Simulation summary

* hexagonal La₂O₃(0001), originally bare, with an adsorbed HF density of 1.7 nm⁻², in-plane supercell area: 1.20 nm2: r2SCAN+rVV10 (remark: a rebuilt layer, which a real surface needn't reach; from a provisional projection) mean ICOHP of the intact back bonds to La before the modification (surface O bonded to 1 H of the added atoms) -4.56 eV, mean ICOHP of the intact back bonds to La after the modification (surface O bonded to 1 H of the added atoms) -3.05 eV
* Si(100)-(2×1):H with one H per dimer Si atom, one impact of a neutral 5 eV H atom, normal incidence at 0 K, aimed 0.1 Å off the highest Si, the path missing an H 1.4 Å above the top by 0.58 Å and a top-level Si by 0.10 Å: r2SCAN molecular dynamics (remark: not checked against measurements; one trajectory, not a mean) exit angle of the reflected H (from the normal) 62 degrees, scattering angle of the reflected H (from its incident direction) 118 degrees
* Al₂O₃ on arsenic-terminated (001) GaAs, As atom (bonded to 1 Al at 2.41 Å, 2 Ga at 2.51 to 2.52 Å and 1 As at 2.51 Å; 2.5 Å from the defect's centre; 1.1 Å into the GaAs from the interface) at an As dangling bond (backed by two Ga) (charge +1; 0.8 Å into the GaAs from the interface) in a stack: PBEsol ΔSCF on HSE06 geometries (remark: atoms' shifts narrowly missed their lab check; one small model of the interface) core-level As 3d binding-energy shift (relative to the mean line inside the GaAs without the defect) 0.58 eV, initial-state part of the As 3d shift (relative to the mean line inside the GaAs without the defect) 0.53 eV, final-state (screening) part of the As 3d shift (relative to the mean line inside the GaAs without the defect) 0.05 eV
* α-cristobalite SiO₂(101) surface with 4.9 single silanols/nm², etch step (*O)3SiCl + H2O(g) → (*O)2SiCl(OH) + *OH (H2O breaking the Si-O back bond), lateral cell size: 1.63 nm²: HSE06-D3(BJ)//r2SCAN+rVV10 with a CCSD(T) cluster correction (remark: not checked against measurements) adsorption energy before reaction (negative if bound) -0.73 eV
* β-Si₃N₄, (V_N–B_Si) defect complex, N site type: 3 × Si at mean 1.73 Å, spin polarization 1 μB at q = +1 and 0 μB at q = 0: HISS (remark: one charge is never the lowest (negative U); such values missed their lab check) vertical emission energy if radiative (electron capture at charge +1) 3.45 eV, vertical photoionization energy (hole release from charge +1) 3.17 eV
* interstitially incorporated W in amorphous SiO₂, charge: +1, configurational average over supercells: DD-PBE0 on r2SCAN geometries (remark: the same calculation in r2SCAN missed its lab check; a learned potential made the glass; an electronic state is unsure) barrier to migrate 10 Å from its lowest site 1.76 eV
* pristine Ta(110), ordered monolayer of the carboxylic acid C7HF5O2 (R-COOH → RCOO* + ½ H2, R = pentafluorophenyl), coverage 3.26 molecules nm⁻², 2 per surface cell: r2SCAN+rVV10 on rev-vdW-DF2 geometries (remark: this kind of calculation missed its lab check; such changes were mostly too negative; a carboxylate has bent over, and binds through its carbon too) change in work function on coating -0.16 eV
* a Ga vacancy near the interface of HfO2 on GaAs(110), 1.1 Å into the GaAs from interface 2, the lower (110) face of GaAs against HfO2, at a site bonded to 3 As + 1 O: DFT-r2SCAN (remark: one site in one model; one charge is only metastable; includes a wider rearrangement of the stack; the defect moves or rebonds away from this site; not converged with the cell's size; the same calculation in HSE06 missed its lab check) transition level above valence band of GaAs (-1/-2) 1.15 eV
* gallium zinc oxide (amorphous, 5 Ga per 1 Zn), Ga atom (bonded to 4 O at 1.81 to 1.89 Å), quenched, defect-free, sample ID 4: DFT-r2SCAN (remark: such values missed their lab check; a learned potential made the glass) quadrupole coupling C_Q of ⁷¹Ga -18.3 MHz, field-gradient asymmetry η 0.43
* gas-phase reaction Zr(OMe)4(NH3) → Zr(OMe)4 + NH3: a collision-limit estimate on ωB97M-V//PBE0-D3(BJ) (remark: not checked against measurements) log10 of an upper bound on the high-pressure rate constant in s⁻¹ (300 °C) 11.7
* zinc-blende GaAs (F-43m), Ga on As's site next to O on As's site, charge -1: DFT-r2SCAN (remark: such values missed their lab check, which had only other elements; one k-point can split like atoms by about 0.3 eV) initial-state Ga 2p binding-energy shift from the perfect crystal (one atom 1.8 Å from the defect's centre) -0.46 eV, initial-state Ga 2p binding-energy shift from the perfect crystal (one atom 2.2 Å from the defect's centre) -2.17 eV, initial-state Ga 2p binding-energy shift from the perfect crystal (mean over 2 atoms 2.8 Å from the defect's centre) 0.43 eV, initial-state Ga 2p binding-energy shift from the perfect crystal (mean over 2 atoms 3.2 Å from the defect's centre) -1.00 eV, initial-state Ga 2p binding-energy shift from the perfect crystal (one atom 3.9 Å from the defect's centre) 0.49 eV, initial-state Ga 2p binding-energy shift from the perfect crystal (one atom 4.4 Å from the defect's centre) -0.79 eV
* ordered Hf₀.₅Zr₀.₅O₂ (Pc, monoclinic), (Y_Hf–Ti_Hf) defect complex, polar orthorhombic phase, Hf and Zr in alternate (001) planes, charge 0, spin 1/2, about C1 symmetry, nucleus: Y with 7 O at 2.14 to 2.55 Å, part of the defect, 4.67 Å from the atom with the most spin: r2SCAN on HSE06 geometries (remark: hardly checked against measurements for such a metal; a lower, rearranged state exists; the isotropic part lacks core polarization) isotropic ⁸⁹Y hyperfine coupling a -1.36 MHz, axial ⁸⁹Y hyperfine coupling b (A∥ = a + 2b) -1.03 MHz
* zinc-blende SiGe (F-43m), Ga on Si's site next to interstitial H, an ordered alloy, charge -1, spin 1/2, about Cs symmetry, nucleus: Ge with 4 Si at 2.39 to 2.40 Å, 5.8 Å from the atom with the most spin, mean of 2 alike: PBEsol on HSE06 geometries (remark: this charge is never the stable one; probably depends on the cell's size) net spin on the atom (in its Voronoi cell) 0.009 electrons
* 4H-SiC(000-1), with one H on each top C atom, after replacing 12.2 H per nm² by Cl, 0.98 nm² cell: r2SCAN+rVV10 (remark: a rebuilt layer, which a real surface needn't reach; on the hexagonally stacked one of this polytype's two terraces; this method missed its lab check on level shifts) shift of the vacuum level from the unmodified surface (against the potential deep in the slab) 2.77 eV
* rhodium (111) surface, bare before adsorption, with 12.1 × 10¹⁴ I atoms/cm² adsorbed, reaction I(g) → I(surface), in-plane supercell area: 0.75 nm2: RPBE//r2SCAN+rVV10 (remark: r2SCAN+rVV10 missed its lab check; a rebuilt layer, which a real surface needn't reach; r2SCAN+rVV10's magnetism here may be an artefact) mean reaction energy (from zero up to this coverage) -1.47 eV
* amorphous W₅₀Si₂₀N₃₀ with one W atom replaced by Be, mean across local environments, one per site: RPBE on r2SCAN geometries (remark: not checked against measurements; a learned potential made the glass; sites were chosen for an easy hop of the host's atom) barrier to hop into a neighbouring W vacancy 0.57 eV
* reactant complex of the gas-phase oxygen transfer Cu(hfac) + N2O → CuO(hfac) + N2, singlet; hfac: hexafluoroacetylacetonate: ωB97X-D3(BJ) entropy at 298 K and 1 bar relative to the separated reactants -138.1 J/(mol K), Cu-N distance (additional bond between the two reactants) 1.90 Å, Cu-N Mayer bond order (additional bond between the two reactants) 0.38, total Hirshfeld charge on the first reactant's atoms -0.08 e
* gas-phase ion-pair formation e⁻ + Sc(NMe2)3 → Sc(NMe2)2⁺ + NMe2⁻ + e⁻: PBE0-D3(BJ)//ωB97X-D3(BJ) (remark: not checked against measurements) thermochemical threshold energy at 0 K 8.46 eV
* a-SiOₓ (x = 1.75, Si₄₀O₇₀ model), reaction Si-Si + H2 → Si-H + H-Si of one molecule with one Si-Si bond, a 2.37-Å bond chosen so that both the transition state and the product are low in energy, with 3 O and 1 Si on the attacked Si and 3 O and 1 Si on the leaving Si at 107°, 110° and 112° to the bond: r2SCAN on r2SCAN+rVV10 geometries (remark: barely checked against measurements; the glass is a bond-switching model; other bonds change too; probably about 0.2 eV too low, to judge by coupled cluster on molecules) transition-state energy (relative to the free gas and the empty glass) 2.40 eV, activation barrier (from the molecule's lowest state beside the bond) 2.42 eV
* cubic BeTe (F4̄3m, cubic), [111] tensile deformation with full transverse and shear relaxation: HSE06 on r2SCAN geometries (remark: the same calculation in r2SCAN missed its lab check) ideal tensile strength (estimated at r2SCAN's peak strain) 10.3 GPa
* indium gallium oxide (amorphous, 1 In per 2 Ga), O atom (bonded to 2 In and 1 Ga at 1.81 to 2.08 Å), quenched, defect-free, sample ID 3: HSE06 on r2SCAN geometries (remark: such values missed their lab check; a learned potential made the glass) quadrupole coupling C_Q of ¹⁷O 5.76 MHz
* extra W atom in amorphous phosphosilicate with eight Si per P, charge state +1, E_F at midgap, averaged over the lowest-energy site of each cell: DFT-r2SCAN (remark: not checked against measurements; the glass is a bond-switching model) solution energy (against bulk W) 3.77 eV, solution energy (against a free W atom) -4.15 eV
* hydroxylated Al₂O₃(0001) of the α phase, with 15.3 bridging OH groups per nm², reaction O-H* + YCp3 → O-Y(C5H5)2* + CpH (first ligand exchange), computational cell spanning 1.37 nm^2: transition-state theory on r2SCAN+rVV10 (remark: this method missed its lab check on barriers) log10 of the rate constant of crossing the barrier in s⁻¹ (from the adsorbed state, 100 °C) 0.4, log10 of the rate constant of crossing the barrier in s⁻¹ (from the adsorbed state, 200 °C) 3.0, log10 of the rate constant of crossing the barrier in s⁻¹ (from the adsorbed state, 300 °C) 4.7, log10 of the rate constant of crossing the barrier in s⁻¹ (from the adsorbed state, 400 °C) 5.9
* amorphous In-Ga-Zn-O (In:Ga:Zn = 1:1:2), In atom (bonded to 6 O; 3.93 Å from the defect) at an O vacancy with one H 2.1 Å away (charge -1; as H on metal; the missing O was bonded to 1 Ga and 3 Zn; the metals nearest to the vacant site are Ga at 1.5 Å, Zn at 1.7 Å, Zn at 1.8 Å, Zn at 2.0 Å and Zn at 3.3 Å): HSE06 on r2SCAN geometries (remark: such values missed their lab check, which had only other elements; a learned potential made the glass; it may ionize in a larger cell; metals trap two of the electrons, and in HSE06 such forms are almost never as stable as charge +1) quadrupole coupling C_Q of ¹¹⁵In -242 MHz